formula & symmetry & functional & remark & result \\
\hline
R-3m NaInSe2(10-14) on Fm-3m ThO2(110) & - & r2SCAN+rVV10 with HSE06 band edges & - & VBO (NaInSe2 − ThO2) 1.99 eV; CBO (NaInSe2 − ThO2) -2.26 eV \\
interface of ZnS0.125Te0.875 with Hg0.4375Cd0.4375Mg0.125S0.6875Se0.3125, coherently strained to (001)-oriented InP & - & HSE06 + spin-orbit coupling & - & CBO (Hg0.4375Cd0.4375Mg0.125S0.6875Se0.3125 − ZnS0.125Te0.875) -1.67 eV; VBO (ZnS0.125Te0.875 − Hg0.4375Cd0.4375Mg0.125S0.6875Se0.3125) 0.943 eV; computed bandgap of ZnS0.125Te0.875 1.95 eV; computed bandgap of Hg0.4375Cd0.4375Mg0.125S0.6875Se0.3125 1.23 eV \\
TaN(11-20) [P-6m2]/cubic ZrO2(110) & - & r2SCAN+rVV10 & - & smallest cross-interface atomic separation 1.99 Å; interface dipole barrier 2.41 eV \\
cubic HoRh(110)/cubic RuSi(110) & - & r2SCAN+rVV10 & this method failed a lab check: work of separation & work per unit area to separate the interface into two free surfaces 3.74 J/m^2 \\
Fm-3m Al(100) on I4/mmm Ba2ZnN2(001) & - & r2SCAN+rVV10 & this method failed a lab check: work of separation & work per unit area to separate the interface into two free surfaces 1.07 J/m^2 \\
AlNb on amorphous Al2O3 & - & r2SCAN with HSE06 band edges & a learned potential made the glass; doubtful & Φ_Bp 4.55 eV \\
orthorhombic Si2CN4(100)/orthorhombic ScAlN2(110) [wurtzite (10-10)] & - & r2SCAN+rVV10 & - & work per unit area to separate the interface into two free surfaces 2.50 J/m^2; smallest cross-interface atomic separation 1.69 Å; interface dipole barrier 1.68 eV \\
W(110)/1L-ZrS3 contact & - & r2SCAN+rVV10 & the sheet didn't stay whole & work of adhesion W_adh for rigid separation 4.28 J/m^2; interlayer distance 1.89 Å; contact work function 5.00 eV; vacuum level with the sheet relative to that without it -0.276 eV \\
orthorhombic RuB2(110)/orthorhombic SiS2(110) & - & r2SCAN+rVV10 & this method failed a lab check: work of separation & work per unit area to separate the interface into two free surfaces 0.287 J/m^2 \\
monoclinic Nb2Se3(10-1)/tetragonal CdSiAs2(110) & - & r2SCAN+rVV10 & this method failed a lab check: work of separation & work per unit area to separate the interface into two free surfaces 0.347 J/m^2 \\
cubic GaP(100) on tetragonal Ag2ZnSnS4(001) & - & r2SCAN+rVV10 with HSE06 band edges & - & VBO (GaP − Ag2ZnSnS4) 1.15 eV; CBO (GaP − Ag2ZnSnS4) 2.04 eV \\
P6422 TaSi2(0001) on P-3m1 ZrS2(0001) & - & r2SCAN+rVV10 & - & smallest cross-interface atomic separation 2.37 Å; interface dipole barrier -1.02 eV \\
monoclinic Ta2O5(100) with a cubic VN(100) overlayer & - & r2SCAN+rVV10 with HSE06 band edges & this method failed a lab check: a barrier's change between two metals on one substrate & Φ_Bn 0.432 eV; Φ_Bp 4.25 eV \\
R-3 BaSnF6(11-20) on Fd-3m C(100), fit 2 & - & r2SCAN+rVV10 with HSE06 band edges & - & VBO (BaSnF6 − C) -4.46 eV; CBO (BaSnF6 − C) -2.01 eV \\
tetragonal GaSiO3 & I4_1/a & r²SCAN & - & formation energy per atom -2.39 eV atom⁻¹ \\
cubic YB12(110)/W(110) [Im-3m] & - & r2SCAN+rVV10 & - & work per unit area to separate the interface into two free surfaces 5.20 J/m^2; smallest cross-interface atomic separation 2.22 Å; Φ(YB12) − Φ(W) 0.243 eV \\
trigonal SiO2(10-10) with a hexagonal NbB2(11-20) overlayer & - & r2SCAN+rVV10 with HSE06 band edges & this method failed a lab check: a barrier's change between two metals on one substrate & Φ_Bn 3.43 eV; Φ_Bp 4.43 eV \\
orthorhombic Sr2Si(010) on rhombohedral Al2O3(0001), coincidence cell 2 & - & r2SCAN+rVV10 with HSE06 band edges & - & VBO (Sr2Si − Al2O3) 5.96 eV; CBO (Sr2Si − Al2O3) -1.45 eV \\
amorphous Si0.6Zn0.4O1.6/4H-SiC & - & r2SCAN with hybrid band edges & a learned potential made the glass & hole injection barrier 2.87 eV \\
orthorhombic Cu2BaGe & Pmmn & r²SCAN & - & net magnetic moment μ 0.00 μB per atom \\
orthorhombic Ca3Ti2O7(100) on monoclinic As2Te3(001) & - & r2SCAN+rVV10 with HSE06 band edges & - & VBO (Ca3Ti2O7 − As2Te3) -2.31 eV; CBO (Ca3Ti2O7 − As2Te3) 1.05 eV \\
orthorhombic InS(100) with an orthorhombic ZrSi2(010) overlayer & - & r2SCAN+rVV10 with HSE06 band edges & this method failed a lab check: a barrier's change between two metals on one substrate & Φ_Bn 0.0621 eV; Φ_Bp 1.83 eV \\
P21/c Co2Al9(001) on Fm-3m Cu(111) & - & r2SCAN+rVV10 & - & work per unit area to separate the interface into two free surfaces 3.04 J/m^2; smallest cross-interface atomic separation 2.33 Å; Φ(Co2Al9) − Φ(Cu) -0.794 eV \\
cubic PrHg(100)/tetragonal InGaAs2(001) [zincblende (100)] & - & r2SCAN+rVV10 & this method failed a lab check: work of separation & work per unit area to separate the interface into two free surfaces 2.19 J/m^2 \\